Simulation summary

compound & case & method & remark & result \\
\hline
TS1 for HF-assisted Si–N hydrolysis of Si(NH2)3-N(SiH3)2 (Si3N4 cluster model) in water & 3 further explicit waters, etchant at 1 mol/L, associative path; at this point: Si-O forms & ωB97M-V/SMD//B3LYP-D4 & - & Si–N(leaving group) Wiberg bond index 0.75; IAO charge on the central Si atom 1.73 e; IAO partial charge of the leaving nitrogen atom -1.33 e; Si-O Wiberg bond order (forming bond) 0.11 \\
gaseous InH2(NH2) & name: amidodihydridoindium & ωB97X-D3(BJ) & - & zero point energy (ZPE) 1.003 eV; min. harmonic vib. freq. 195 cm⁻¹; highest vibrational frequency in the harmonic approximation 3723 cm⁻¹ \\
H abstraction from AlH(N(CH3)3)* by the Ir(111) surface giving Al(N(CH3)3)* + H* & - & harmonic transition-state theory on r2SCAN+rVV10//rev-vdW-DF2 & the same calculation in rev-vdW-DF2 missed its lab check on barriers & log10 of the site-normalized backward rate constant in s⁻¹ at unit coverages, 300 °C 12.2 \\
W_6 cluster on the clean GaN(10-10) surface & most stable structure located, not reacted with the substrate & DFT-PBEsol & the same calculation in r2SCAN+rVV10 missed its lab check; a larger cell may hold a lower, longer shape; rests on an intact structure that is metastable against reacting with the surface & energy cost of splitting off one atom as an isolated adatom 2.62 eV; fragmentation energy into adsorbed clusters of 4 and 2 atoms 3.47 eV \\